formula	space group	system	method	remark	surface energy γ [J/m²]	observed
orthorhombic NiCo₂FeB₂	Fmm2	(110) surface, slab thickness = 7.2 Å	GGA-PBEsol	-	2.83	-
tetragonal Hf₃CN₂	I4/mmm	(110) surface, slab thickness = 6.9 Å	GGA-PBE	-	1.53	-
SC16 gallium(III) arsenide	-	(110) surface, slab thickness = 9.7 Å	DFT-LDA	-	0.83	GaAs (F-43m): surface energy 0.73 J/m² (single crystal, (110) face, indentation bend fracture)
tetragonal CuMnAl₂	P4/mmm	(110) surface, slab thickness = 6.0 Å	PET-OMat-S (machine-learned potential)	-	1.50	-
ZrP2	Pnma	(010) surface, 3.5 Å film	GGA-PBEsol	-	1.33	-
rhombohedral ZnMg₃O₄	R-3m	(11-20) surface, slab thickness = 6.0 Å	GGA-PBE	-	1.85	-
hexagonal ZrHf₅N₆	P-62m	(10-10) surface, slab thickness = 9.5 Å	PET-MAD-S 1.6 (machine-learned potential)	-	2.79	-
monoclinic NiPtGeSi	P2₁/m	(010) surface, slab thickness = 7.2 Å	r²SCAN	doubtful: it includes the strain energy of another functional's geometry	1.55	-